DFT results

1. amorphous In-Ga-Zn-O (In:Ga:Zn = 1:1:4), Zn atom (bonded to 4 O; 3.78 Å from the defect) at an O vacancy (charge +2; the missing O was bonded to 1 Ga and 3 Zn; nearest metals Zn at 2.2 Å, Zn at 2.4 Å, Ga at 2.4 Å, Zn at 2.6 Å and Ga at 3.1 Å): DFT-r2SCAN (remark: not checked against measurements; a learned potential made the glass; without the cell's charged background, about 0.2 eV higher per unit of positive charge; with the core hole its sign may differ) initial-state Zn 1s binding-energy shift (relative to its element's mean in the defect-free film) -0.01 eV, initial-state Zn 1s binding-energy shift (relative to the same atom without the defect) 0.18 eV
2. amorphous In-Ga-Zn-O (In:Ga:Zn = 1:3:6), Zn atom (bonded to 4 O; 2.51 Å from the defect) at interstitial H (charge +1; as a hydroxyl; nearest metals Zn at 2.5 Å, Zn at 2.5 Å, In at 2.7 Å, Ga at 2.9 Å and Zn at 3.0 Å): DFT-r2SCAN (remark: not checked against measurements; a learned potential made the glass; the structure isn't a minimum in HSE06; without the cell's charged background, about 0.2 eV higher per unit of positive charge; with the core hole its sign may differ) initial-state Zn 1s binding-energy shift (relative to its element's mean in the defect-free film) 0.05 eV, initial-state Zn 1s binding-energy shift (relative to the same atom without the defect) 0.32 eV
3. amorphous InGaZnO4 of low density (5.24 g/cm³), Zn atom (bonded to 3 O; to 4 O without the defect; 2.76 Å from the defect) at an O vacancy (charge +2; the missing O was bonded to 1 Ga and 3 Zn; nearest metals Zn at 1.8 Å, Ga at 2.0 Å, Zn at 2.8 Å, Zn at 2.8 Å and In at 3.5 Å): DFT-r2SCAN (remark: not checked against measurements; a learned potential made the glass; includes a lasting rearrangement of the glass; without the cell's charged background, about 0.2 eV higher per unit of positive charge; with the core hole its sign may differ) initial-state Zn 1s binding-energy shift (relative to its element's mean in the defect-free film) 0.48 eV, initial-state Zn 1s binding-energy shift (relative to the same atom without the defect) 0.72 eV
4. amorphous In-Zn oxide (In:Zn = 1:1), Zn atom (bonded to 4 O; to 5 O without the defect; 3.51 Å from the defect) at an O vacancy holding two H (charge +2; as one H on metal and a hydroxyl; the missing O was bonded to 4 In; nearest metals In at 1.9 Å, In at 2.2 Å, In at 2.3 Å, In at 2.3 Å and Zn at 3.5 Å): DFT-r2SCAN (remark: not checked against measurements; a learned potential made the glass; without the cell's charged background, about 0.2 eV higher per unit of positive charge; with the core hole its sign may differ) initial-state Zn 1s binding-energy shift (relative to its element's mean in the defect-free film) 0.00 eV, initial-state Zn 1s binding-energy shift (relative to the same atom without the defect) 0.23 eV
5. amorphous In-Ga-Zn oxide (In:Ga:Zn = 4:2:3), Zn atom (bonded to 4 O; 3.67 Å from the defect) at an O vacancy holding two H (charge +2; as one H on metal and a hydroxyl; the missing O was bonded to 3 In; nearest metals In at 2.0 Å, In at 2.2 Å, In at 2.2 Å, Ga at 3.0 Å and Zn at 3.1 Å): DFT-r2SCAN (remark: not checked against measurements; a learned potential made the glass; without the cell's charged background, about 0.2 eV higher per unit of positive charge; with the core hole its sign may differ) initial-state Zn 1s binding-energy shift (relative to its element's mean in the defect-free film) 0.26 eV, initial-state Zn 1s binding-energy shift (relative to the same atom without the defect) 0.02 eV
6. amorphous indium-zinc oxide (1:3 In:Zn), Zn atom (bonded to 3 O; to 4 O without the defect; 2.33 Å from the defect) at an O vacancy holding one H (charge +1; as H on metal; the missing O was bonded to 1 In and 3 Zn; nearest metals Zn at 1.9 Å, In at 2.1 Å, Zn at 2.3 Å, Zn at 2.8 Å and Zn at 3.2 Å): DFT-r2SCAN (remark: not checked against measurements; a learned potential made the glass; without the cell's charged background, about 0.2 eV higher per unit of positive charge; with the core hole its sign may differ) initial-state Zn 1s binding-energy shift (relative to its element's mean in the defect-free film) 0.79 eV, initial-state Zn 1s binding-energy shift (relative to the same atom without the defect) 0.71 eV
7. amorphous In-Ga-Zn oxide (In:Ga:Zn = 5:1:6), Zn atom (neighbours O at 1.88, 1.94 and 2.11 Å; H at 1.62 Å; nearest metal Zn at 2.72 Å; 1.62 Å from the defect) at interstitial H (charge -1; as H on metal; nearest metals Zn at 1.6 Å, In at 2.0 Å, Zn at 3.0 Å, Ga at 3.1 Å and Zn at 3.2 Å): DFT-r2SCAN (remark: not checked against measurements; a learned potential made the glass; usually not the lowest form at this charge; without the cell's charged background, about 0.2 eV higher per unit of positive charge; with the core hole its sign may differ) initial-state Zn 1s binding-energy shift (relative to its element's mean in the defect-free film) 0.47 eV, initial-state Zn 1s binding-energy shift (relative to the same atom without the defect) 0.61 eV